Computed values

Within r2SCAN+rVV10, the reaction Si-H* + Si3H8 → Si-SiH3* + SiH3(SiH3) on Si(110) at 1 ML H coverage (one H on every top-layer Si) (supercell area of 1.25 nm²) is found to have a Si-Si separation at the saddle point (bond formed in the reaction) of 2.50 Å, a Si–H separation at the saddle point for the bond that forms of 1.84 Å, a Si–H separation at the saddle point for the bond that breaks of 2.02 Å, an interatomic Si–Si distance at the TS for a bond that breaks of 2.45 Å, a lower bound on the imaginary frequency of the transition state of 798 1/cm and a zero-point correction to the TS energy referenced to the separated reactants of -0.03 eV. The reaction Ru(EtCp)2 → Ru(EtCp)* + EtCp* (Ru(EtCp)2 = bis(ethylcyclopentadienyl)ruthenium) on bare TiC(100) (1.21 nm² cell, gas at 10 Pa) was studied in transition-state theory on optB88-vdW//r2SCAN+rVV10 (remark: r2SCAN+rVV10 missed its lab check on sticking probabilities; a structure isn't fully relaxed; crowded by its periodic images; with estimated vibrations), where its log10(net TOF / s⁻¹) at 150 °C, without competing reactions equals -12.9, its log10(net TOF / s⁻¹) at 250 °C, without competing reactions equals -10.7, its log10(net TOF / s⁻¹) at 350 °C, without competing reactions equals -9.1 and its log10(net TOF / s⁻¹) at 450 °C, without competing reactions equals -8.2. The reaction GaMe3 → C3H8Ga* + H* (by C-H scission, on the surface's metal atoms; GaMe3 = trimethylgallium) at a full inhibitor layer of aniline (bound by aniline → C6H6N* + ½ H2; 4.5 per nm²) on bare TiN(100) (1.78 nm² cell, gas at 10 Pa) was studied in transition-state theory on optB88-vdW//r2SCAN+rVV10 (remark: not checked against measurements; assumes that the H is carried off; from a constrained structure, not a true saddle; other bonds change too; with estimated vibrations), where its log10(net TOF / s⁻¹) at 150 °C, without competing reactions equals -19.8, its log10(net TOF / s⁻¹) at 250 °C, without competing reactions equals -16.4 and its log10(net TOF / s⁻¹) at 350 °C, without competing reactions equals -14.1. Within transition-state theory on rev-vdW-DF2//r2SCAN+rVV10, dicarbonyl(methylcyclopentadienyl)(nitrosyl)molybdenum adsorbed on a full inhibitor layer of bis(dimethylamino)dimethylsilane (bound by SiMe2(NMe2)2 + H* → SiC4H12N* + C2H7N; 2.1 per nm²) on a-SiO2 slab with 4.1 surface OH per nm² (at a gas pressure of 10 Pa, in a 1.45 nm² simulation cell) (remark: not checked against measurements; one patch of a glass that a learned potential made; the slab has a lower form; with estimated vibrations) is found to have a log10 of the equilibrium site occupancy (fraction of sites) by the intact molecule at 250 °C, neglecting reactions of -7.9. The reaction [C6H5N]H* + InCp → [C6H5N]In* + CpH (InCp = (cyclopentadienyl)indium) at a full inhibitor layer of aniline (bound by aniline + OH* → C6H6N* + H2O; 4.5 per nm²) on a-Al2O3 slab with 7.2 surface OH per nm² (supercell area of 1.11 nm²) was studied in HSE06-D3(BJ)//r2SCAN+rVV10 (remark: not checked against measurements; from a constrained structure, not a true saddle; one patch of a glass that a learned potential made; the slab has a lower form), where its apparent barrier (transition state vs. separated reactants) equals 3.47 eV and its reaction barrier from the adsorbed state equals 3.82 eV. The reaction C4H11O3Si* + H2O → Si(nBu)(OH)3 + OH* at a full inhibitor layer of butyltrihydroxysilane (bound by Si(nBu)(OH)3 + OH* → SiC4H11O3* + H2O; 4.2 per nm²) on a-HfO2 slab with 6.7 surface OH per nm² (supercell area of 1.19 nm²) was studied in ωB97M-V//r2SCAN+rVV10 (remark: r2SCAN+rVV10 missed its lab check on layers' densities and losses; one patch of a glass that a learned potential made; the reference surface relaxed to a lower form), where its ΔE, separated reactants → adsorbed products equals -0.07 eV, its net reaction energy with reactants and products at infinite separation equals 1.43 eV and its ΔE_des (gaseous product) equals 1.51 eV. Within optB88-vdW//r2SCAN+rVV10, the reaction Si-H* + Hf(NEtMe)4 → Si-NEtMe* + HfH(NEtMe)3 (Hf(NEtMe)4 = tetrakis(ethylmethylamido)hafnium) on H-terminated Si0.5Ge0.5(100)-(2×1) (one H per dimer atom) (supercell area of 1.22 nm²) (remark: not checked against measurements; one random arrangement of the alloy) is found to have a ΔE, separated reactants → adsorbed products of -0.75 eV, a net reaction energy with reactants and products at infinite separation of 0.30 eV and a ΔE_des (gaseous product) of 1.05 eV. Within transition-state theory on r2SCAN+rVV10, the reaction [C2H3O2]* + Hf(NMe2)4 → NMe2* + [C2H3O2]Hf(NMe2)3* (Hf(NMe2)4 = tetrakis(dimethylamido)hafnium) at a full inhibitor layer of acetic acid (bound by AcOH → C2H3O2* + H*; 3.2 per nm²) on clean C54-TiSi2(001) (at a gas pressure of 10 Pa, in a 1.57 nm² simulation cell) (remark: not checked against measurements; from a constrained structure, not a true saddle; the product can fall back, so it assumes a further step that takes 1 s; the slab has a lower form; with estimated vibrations) is found to have a log10(net TOF / s⁻¹) at 150 °C, without competing reactions of -15.1, a log10(net TOF / s⁻¹) at 250 °C, without competing reactions of -16.1 and a log10(net TOF / s⁻¹) at 350 °C, without competing reactions of -16.8.